trigonal NbWSiC3 (P3m1, no. 156), under biaxial strain of -1.6% in the (10-10) plane by r²SCAN+SOC → average DOS within approximately ±0.2 eV of the Fermi level 0.396 states/eV per atom, strain-induced change in total energy 9.212 meV atom⁻¹, mean in-plane stress σ_∥ (positive = tensile) -7.510 GPa
orthorhombic intermetallic VRu2 (Immm, no. 71), under biaxial strain of +0.8% in the (100) plane by r2SCAN meta-GGA → average DOS within approximately ±0.2 eV of the Fermi level 1.290 states/eV per atom, avg. Fermi velocity v_F 3.384 10⁵ m/s, strain-induced change in total energy 2.249 meV atom⁻¹, mean in-plane stress σ_∥ (positive = tensile) 3.600 GPa
Nb3Ru4Ag (I4/mmm), on the lattice of Nb3Ru4Cu by WC → average DOS within approximately ±0.2 eV of the Fermi level 0.382 states/eV per atom
hexagonal intermetallic TaNiAl (P-6m2, no. 187), keeping the TaNiGa lattice by WC → average DOS within approximately ±0.2 eV of the Fermi level 0.833 states/eV per atom, avg. Fermi velocity v_F 2.325 10⁵ m/s, largest local magnetic moment (spin contribution) 0.001 μB
hexagonal hafnium gallium nitride (Hf2GaN) (P6_3/mmc, no. 194) by r²SCAN-L → average DOS within approximately ±0.2 eV of the Fermi level 0.303 states/eV per atom
Sr2IrNiO6 (I4/m) by DFT (PBEsol) → average DOS within approximately ±0.2 eV of the Fermi level 0.406 states/eV per atom, spin polarization P close to the Fermi level 21.04 %, largest local magnetic moment (spin contribution) 1.671 μB
cubic intermetallic CaAg2La (Fm-3m, no. 225), keeping the CaMg2La lattice by DFT-LDA → average DOS within approximately ±0.2 eV of the Fermi level 0.859 states/eV per atom, avg. Fermi velocity v_F 4.115 10⁵ m/s
monoclinic Cu2CdSnSeTe3 (Cm, no. 8), under uniaxial strain of +3% in the [010] direction, other dimensions fixed by DFT (PBEsol) → average DOS within approximately ±0.2 eV of the Fermi level 0.063 states/eV per atom, strain-induced change in total energy 6.523 meV atom⁻¹, σ (uniaxial, tension positive) 2.433 GPa
trigonal lanthanum indium silicide (LaInSi2) (P-3m1, no. 164) by r2SCAN meta-GGA → average DOS within approximately ±0.2 eV of the Fermi level 0.266 states/eV per atom
hexagonal barium rhodium germanide (BaRh3Ge2) (P6/mmm, no. 191) by HISS (remark: doubtful: differences from other cells or methods may come from unequal k-meshes, smearings or other settings) → average DOS within approximately ±0.2 eV of the Fermi level 0.250 states/eV per atom
orthorhombic hafnium vanadium carbide (HfV2C) (Cmmm, no. 65) by LAK → average DOS within approximately ±0.2 eV of the Fermi level 0.631 states/eV per atom, avg. Fermi velocity v_F 3.383 10⁵ m/s
tetragonal intermetallic BaAlIn3 (I4mm, no. 107), keeping the BaMgIn3 lattice by DFT (PBEsol) → average DOS within approximately ±0.2 eV of the Fermi level 0.369 states/eV per atom, Drude plasma energy ħω_p averaged over directions 4.196 eV, in-plane Drude plasma frequency 4.695 eV, ρ_0λ averaged over transport directions 23.38 10⁻¹⁶ Ω m², ρλ perpendicular to the c-axis 19.53 10⁻¹⁶ Ω m², ρ × λ parallel to the c axis 38.58 10⁻¹⁶ Ω m²
cubic intermetallic ScZrCo4 (F-43m, no. 216) by WC → average DOS within approximately ±0.2 eV of the Fermi level 1.079 states/eV per atom
B11 TiAu (P4/nmm), +2.4% uniaxial strain along [001], other dimensions held by r2SCAN meta-GGA → average DOS within approximately ±0.2 eV of the Fermi level 0.508 states/eV per atom, avg. Fermi velocity v_F 4.448 10⁵ m/s, strain-induced change in total energy 6.114 meV atom⁻¹, σ (uniaxial, tension positive) 4.643 GPa
tetragonal intermetallic Hf2CuSn (P4/mmm, no. 123) by DFT (PBEsol) → average DOS within approximately ±0.2 eV of the Fermi level 0.787 states/eV per atom, avg. Fermi velocity v_F 3.743 10⁵ m/s, Hill-averaged shear modulus G_H 47.75 GPa, E_VRH 127.0 GPa, C11 161.3 GPa, C12 95.03 GPa
cubic intermetallic IrCd2 (Fm-3m, no. 225), keeping the IrIn2 lattice by HSE06 hybrid DFT → average DOS within approximately ±0.2 eV of the Fermi level 0.308 states/eV per atom, avg. Fermi velocity v_F 8.040 10⁵ m/s
V2ZnCu (P4mm) by MS2 → average DOS within approximately ±0.2 eV of the Fermi level 0.933 states/eV per atom, avg. Fermi velocity v_F 3.368 10⁵ m/s
AuSn2Sb (R3m) by BEEF-vdW → average DOS within approximately ±0.2 eV of the Fermi level 0.510 states/eV per atom, avg. Fermi velocity v_F 8.238 10⁵ m/s
orthorhombic niobium zirconium titanium nitride (NbZrTi2N4) (Pmm2, no. 25), keeping the HfZrTi2N4 lattice by HSE06 hybrid DFT → average DOS within approximately ±0.2 eV of the Fermi level 0.352 states/eV per atom
rhombohedral In3BPSb3 (R3m, no. 160), keeping the In3BAsSb3 lattice by SG4 → average DOS within approximately ±0.2 eV of the Fermi level 0.117 states/eV per atom
hexagonal titanium zinc nitride (Ti2ZnN) (P6_3/mmc, no. 194) by DFT-LDA → average DOS within approximately ±0.2 eV of the Fermi level 0.567 states/eV per atom
tetragonal intermetallic Ta4ZrRh (P4/mmm, no. 123) by PBEsol+SOC → average DOS within approximately ±0.2 eV of the Fermi level 1.013 states/eV per atom
AuIn5 (P4/mmm) by r2SCAN meta-GGA → average DOS within approximately ±0.2 eV of the Fermi level 0.450 states/eV per atom
orthorhombic intermetallic TaMoCoPt (Pmmm, no. 47) by DFT (PBEsol) → average DOS within approximately ±0.2 eV of the Fermi level 0.616 states/eV per atom, avg. Fermi velocity v_F 4.888 10⁵ m/s, Hill-averaged shear modulus G_H 136.0 GPa, E_VRH 350.1 GPa, polycrystalline Poisson's ratio ν (Hill average) 0.287, isotropic aggregate V_P 5.430 km s⁻¹
LaCu4 (I4/mmm) by HSE06 hybrid DFT → average DOS within approximately ±0.2 eV of the Fermi level 0.372 states/eV per atom
rhombohedral Y2GeS (R-3m, no. 166) by r2SCAN meta-GGA → average DOS within approximately ±0.2 eV of the Fermi level 0.199 states/eV per atom, avg. Fermi velocity v_F 4.987 10⁵ m/s
Heusler Rh2CuSn by DFT-LDA → average DOS within approximately ±0.2 eV of the Fermi level 0.386 states/eV per atom, avg. Fermi velocity v_F 5.267 10⁵ m/s
orthorhombic intermetallic NbIrAgPt (Pmmm, no. 47), keeping the NbIrRhPt lattice by PBEsol+SOC → average DOS within approximately ±0.2 eV of the Fermi level 1.077 states/eV per atom, avg. Fermi velocity v_F 2.752 10⁵ m/s
tetragonal intermetallic Sc3Co2Ga (P4/mmm, no. 123) by DFT (PBEsol) → average DOS within approximately ±0.2 eV of the Fermi level 0.510 states/eV per atom, spin polarization P close to the Fermi level 27.23 %, Hill-averaged shear modulus G_H 52.33 GPa, E_VRH 135.0 GPa, C11 177.3 GPa, C12 74.79 GPa
cubic intermetallic RhPdCuAl (F-43m, no. 216), at 3 GPa by HSE06 hybrid DFT → average DOS within approximately ±0.2 eV of the Fermi level 0.161 states/eV per atom, avg. Fermi velocity v_F 10.09 10⁵ m/s
tetragonal barium cadmium telluride (BaCd3Te4) (P4/mmm, no. 123), keeping the BaCa3Te4 lattice by DFT (PBEsol) → average DOS within approximately ±0.2 eV of the Fermi level 0.463 states/eV per atom
marcasite FeTe2 by DFT-LDA → average DOS within approximately ±0.2 eV of the Fermi level 0.122 states/eV per atom